DFT results

| compound | space group | system | theory | remark | result |
|---|---|---|---|---|---|
| orthorhombic CoIrRuNb | Pmmm, #47 | - | r2SCAN meta-GGA | - | density of states within about 0.2 eV of the Fermi level 0.797 states/eV per atom; mean Fermi velocity 4.168 10⁵ m/s |
| cubic Sn3Ag | Pm-3m, #221 | shear strain of +1.5% between the [001] and [110] directions | GGA-PBE | doubtful | density of states within about 0.2 eV of the Fermi level 0.387 states/eV per atom; energy relative to the unstrained cell 0.243 meV/atom |
| hexagonal Ga2Y | P6/mmm, #191 | - | LDA+SOC | - | density of states within about 0.2 eV of the Fermi level 0.419 states/eV per atom; mean Fermi velocity 6.367 10⁵ m/s |
| monoclinic CuBe3 | C2/m, #12 | under biaxial strain of -3% in the (010) plane | DFT-LDA | - | density of states within about 0.2 eV of the Fermi level 0.151 states/eV per atom; energy relative to the unstrained cell 7.828 meV/atom; mean in-plane stress, positive in tension -3.873 GPa |
| rhombohedral B4NAsSb2 | R3m, #160 | - | r2SCAN meta-GGA | - | density of states within about 0.2 eV of the Fermi level 0.082 states/eV per atom |
| InB3P2Sb2 | Pm | - | GGA-PBE | - | density of states within about 0.2 eV of the Fermi level 0.293 states/eV per atom |
| orthorhombic NbRuO4 | Cmmm, #65 | P = 5 GPa | r2SCAN meta-GGA | - | density of states within about 0.2 eV of the Fermi level 0.541 states/eV per atom; spin polarisation near the Fermi level -73.00 %; largest spin moment on one atom 0.894 μB |
| trigonal W3Se4Te2 | P3m1, #156 | - | optB88-vdW | - | density of states within about 0.2 eV of the Fermi level 0.385 states/eV per atom |